DFT results

formula & case & theory & remark & result \\
\hline
wurtzite GaN with compensating vacancies on 4.17% of the cation sites and compensating vacancies on 4.17% of the N sites & stress-free, Ga46N46 cell & LDA & the same calculation in HSE06 missed its lab check & calculated bandgap (counting any defect levels) 0.70 eV \\
La-Nb co-doped m-HfO$_2$ (P21/c), 12.5 cat% La and 12.5 cat% Nb & zero stress, one Hf$_{24}$La$_4$Nb$_4$O$_{64}$ special quasirandom structure (SQS) & HSE06 & not checked against measurements & calculated bandgap (counting any defect levels) 4.45 eV \\
orthorhombic antipolar Hf$_{0.5}$Zr$_{0.5}$O$_2$ (space group No. 61, Pbca) containing erbium on 18.8% of its cation sites and charge-balancing oxygen vacancies on 4.69% of its O sites & zero stress, one Hf$_{13}$Zr$_{13}$Er$_6$O$_{61}$ special quasirandom structure (SQS) & PBEsol & not checked against measurements; the antipolar phase is strongly distorted; a more distorted form of the stress-free antipolar phase is lower; 4f levels left out & calculated bandgap (counting any defect levels) 3.74 eV \\
Mg-doped layered hexagonal ZnO (33.3% of cation sites, layers held flat) & pinned to the wurtzite polymorph's (0001) surface mesh, biaxial in-plane strain of +1%, cation disorder from a single Zn$_{32}$Mg$_{16}$O$_{48}$ SQS & HSE06 on r²SCAN+rVV10 geometries & this method missed its lab check & calculated bandgap (counting any defect levels) 3.74 eV \\
TiO$_2$ in the anatase structure with Ti-site substitution of 2 Te per 8 f.u. & one special quasirandom structure, stress-free, space group P$\bar{1}$ & HSE06 on r²SCAN+rVV10 geometries & not checked against measurements & calculated bandgap 3.50 eV \\
180-degree domain wall lying in (010) in ferroelectric Pca21 HfO$_2$ & tetragonal distortion pattern preserved, polar layers offset by half a unit cell, strain perpendicular to the polar axis of 0% along a and -1.5% along b & r²SCAN+rVV10 & not checked against measurements & calculated bandgap (of a single domain, on the supercell's k-mesh) 5.00 eV; calculated bandgap (with the walls, on the supercell's k-mesh) 4.92 eV; valence band edge relative to the single-domain value 0.08 eV; ΔE$_{CBM}$ (vs. single domain) 0.00 eV \\
polar o-Hf$_{0.5}$Zr$_{0.5}$O$_2$ with 6.25% of the cations replaced by Gd and 1.56% of the O sites left vacant as compensation & (111) growth plane, +2% biaxial strain, disorder represented by a single quasi-random Hf$_{15}$Zr$_{15}$Gd$_2$O$_{63}$ supercell & LDA & not checked against measurements; 4f levels left out & calculated bandgap (counting any defect levels) 3.39 eV \\
La,Ge-codoped m-HfO$_2$ (P21/c), 12.5% La and 6.25% Ge per cation site, compensating V_O on 3.12% of O sites & zero stress, one Hf$_{26}$La$_4$Ge$_2$O$_{62}$ special quasirandom structure (SQS) & HSE06 on r²SCAN+rVV10 geometries & not checked against measurements; the monoclinic phase is strongly distorted & calculated bandgap (counting any defect levels) 5.09 eV \\